Calculated properties

DFT-r2SCAN predicts that Pt₆Pd₅Ta (space group Immm, #71) has a mean interband ε2 from 800 to 2500 nm of 69.
DFT-r2SCAN gives InPt₈Pd₂ (space group C2/m, #12) a mean interband ε2 from 800 to 2500 nm of 79.
DFT-r2SCAN gives Zr2CP (space group R-3m) a mean interband ε2 from 800 to 2500 nm of 7.6.
r²SCAN+rVV10 gives Y₄AsTe₃ (space group Cmmm, #65) a mean interband ε2 from 800 to 2500 nm of 15.
r²SCAN+rVV10 gives Al₂Sr₂Br (space group R3̄m, #166) a mean interband ε2 from 800 to 2500 nm of 6.5.
DFT-r2SCAN gives Cu₂Ni₂Sr₃P₄ (space group P3̄m1, #164) a mean interband ε2 from 800 to 2500 nm of 11.
DFT-r2SCAN predicts that Rh₂ScSi (space group Cmcm, #63) has a mean interband ε2 from 800 to 2500 nm of 23.
DFT-r2SCAN gives Zr2CoAl3 (space group P63/mmc) a mean interband ε2 from 800 to 2500 nm of 40.
DFT-r2SCAN predicts that TaVW6 (space group P4/mmm) has a mean interband ε2 from 800 to 2500 nm of 31.
DFT-r2SCAN predicts that AgIrY₂C (space group P4/mmm, #123) has a mean interband ε2 from 800 to 2500 nm of 23.
DFT-r2SCAN gives AgPtRu (space group P4/nmm, #129) a mean interband ε2 from 800 to 2500 nm of 72.
DFT-r2SCAN predicts that NbRh5In4 (space group P4/mmm) has a mean interband ε2 from 800 to 2500 nm of 32.
DFT-r2SCAN predicts that Sn₄Ir (space group I4₁/acd, #142) has a mean interband ε2 from 800 to 2500 nm of 40.
DFT-r2SCAN predicts that Al₃AuHf₄ (space group Pmm2, #25) has a mean interband ε2 from 800 to 2500 nm of 27.
DFT-r2SCAN predicts that D022 NbAl3 (space group I4/mmm) has a mean interband ε2 from 800 to 2500 nm of 12.
DFT-r2SCAN predicts that Rh5Ir2Zn (space group I4/mmm) has a mean interband ε2 from 800 to 2500 nm of 112.
DFT-r2SCAN predicts that Rh₄Fe₃Ti (space group P4/mmm, #123) has a mean interband ε2 from 800 to 2500 nm of 28.
DFT-r2SCAN predicts that Hf₂GeSb (space group P6₃/mmc, #194) has a mean interband ε2 from 800 to 2500 nm of 12.
DFT-r2SCAN predicts that Li2Pd3Al (space group P-3m1) has a mean interband ε2 from 800 to 2500 nm of 44.
DFT-r2SCAN gives Ba3Ga2Al3 (space group P63/mmc) a mean interband ε2 from 800 to 2500 nm of 26.
DFT-r2SCAN predicts that ZnIr₆Hf₅ (space group Immm, #71) has a mean interband ε2 from 800 to 2500 nm of 23.
DFT-r2SCAN gives Zn₄MgBa₂Ge₃ (space group P4̄m2, #115) a mean interband ε2 from 800 to 2500 nm of 19.
DFT-r2SCAN gives Cu₂BaSi₂ (space group I4/mmm, #139) a mean interband ε2 from 800 to 2500 nm of 12.
DFT-r2SCAN predicts that CrTa₂Ti (space group P4/mmm, #123) has a mean interband ε2 from 800 to 2500 nm of 27.